First-principles data

Compound, Symmetry, Method, Remark, Enthalpy of mixing ΔH_mix from the I4mm end members Ca6MgCd3Ga2 and Ca6MgCd3In2 [meV/atom]
Ca6MgCd3InGa, I4mm, PBEsol+D3(BJ), doubtful: it includes the strain energy of another functional's geometry, 5.553